Calculated properties

crystal & space group & method & result \\
\hline
La2RuIn8 & P4/mmm & r2SCAN meta-GGA & closest Ru–In contact distance 2.77 Å; distance between nearest indium atoms 2.91 Å; closest La–In contact distance 3.33 Å \\
Ca2FeO4 & Pbam & HSE06 hybrid DFT & maximum magnitude of the atomic-sphere moment μ(Fe) 3.32 μ_B; maximum magnitude of the atomic-sphere moment μ(O) 0.13 μ_B \\
Cs2BiTe3 & Cmcm & r²SCAN+rVV10 & ε′(633 nm) 4.8; imaginary dielectric function ε_2(633 nm) 3.2 \\
Fr2TeS2 & Cmc21 & r²SCAN+rVV10 & volume 37.3 Å3/atom \\
Tl3Ce2NpSe6 & C2/m & r²SCAN+rVV10 & computed smallest valence-to-conduction band separation at the same k-point 0.88 eV; computed E_g (with SOC) 0.78 eV \\
CrFe2Pt & I4/mmm & r2SCAN meta-GGA & absolute local spin moment on Cr including SOC 3.10 μ_B; absolute local spin moment on Fe including SOC 2.97 μ_B; absolute local spin moment on Pt including SOC 0.17 μ_B; net spin moment with SOC 2.52 μB per formula unit \\
BaAg3In2 & Cmcm & r2SCAN meta-GGA & volume 25.6 Å3/atom \\
V2IrPd5 & Amm2 & r2SCAN meta-GGA & closest V–Ir contact distance 2.65 Å; distance between nearest palladium atoms 2.67 Å; closest V–Pd contact distance 2.67 Å \\
SrPtAs2 & Cmcm & r2SCAN meta-GGA & absorptive part of the interband relative permittivity at 3 eV 8.7; absorptive part of the interband relative permittivity at 5 eV 8.5 \\
Hf4NiCuAs2 & Pm & r2SCAN meta-GGA & average QTAIM atomic volume of Hf 14.9 Å3; average QTAIM atomic volume of Ni 17.6 Å3; average QTAIM atomic volume of Cu 17.7 Å3; average QTAIM atomic volume of As 21.4 Å3 \\
SrPd2Pt & R-3m & r2SCAN meta-GGA & Pd 4d orbital occupancy per atom 9.4; barycentre of the filled part of the Pd 4d band referenced to the Fermi energy -2.68 eV; Pt 5d orbital occupancy per atom 9.2; barycentre of the filled part of the Pt 5d band referenced to the Fermi energy -2.59 eV \\
YFeNi4 & P-6m2 & r2SCAN meta-GGA & average QTAIM atomic volume of Y 14.4 Å3; average QTAIM atomic volume of Fe 12.4 Å3; average QTAIM atomic volume of Ni 13.8 Å3 \\
Rb5KBr6 & C2/m & r²SCAN+rVV10 & effective mass of electrons 0.39 m_e \\
Si(NH3)2F4 & P21/c & r²SCAN+rVV10 & closest N–H contact distance 1.02 Å; closest Si–F contact distance 1.68 Å \\
Ca2Ir2Sn3 & C2/m & r2SCAN meta-GGA & volume 22.4 Å3/atom \\
ZnTaO3F & P-1 & r2SCAN meta-GGA & effective mass of electrons 2.10 m_e \\
C8H10CoN4O6S2 & P-1 & r²SCAN+rVV10 & average Bader charge of Co 1.37 e; average Bader charge of C 0.84 e; average Bader charge of O -1.27 e; average Bader charge of N -1.35 e; average Bader charge of H 0.50 e; average Bader charge of S 0.00 e \\
TaCrGe & Pnma & r2SCAN meta-GGA & absolute local spin moment on Ta including SOC 0.16 μ_B; absolute local spin moment on Cr including SOC 2.56 μ_B \\
TaPdP2 & Pnma & r2SCAN meta-GGA & D(E_F) 0.26 per eV per atom \\
SrMgZnSn2 & P4/nmm & r2SCAN meta-GGA & volume 26.0 Å3/atom \\
CsC3ON3 & P21/c & r2SCAN meta-GGA & compression modulus 11 GPa \\
TmCu4Ag & F-43m & r2SCAN meta-GGA & absorption cross section per unit volume of a small sphere in water from 400 to 700 nm 21 μm²/μm³; absorption cross section per unit volume of a small sphere in water from 700 to 1350 nm 7.1 μm²/μm³ \\
ordered BaSe0.75S0.25 & Pmmm & HSE06 hybrid DFT & computed smallest valence-to-conduction band separation at the same k-point 2.85 eV; computed E_g (with SOC) 2.71 eV; computed SOC-corrected minimum direct gap 2.71 eV \\
C6H12K2MnN8O16 & P-1 & r²SCAN+U+rVV10 & effective mass of electrons 7.10 m_e \\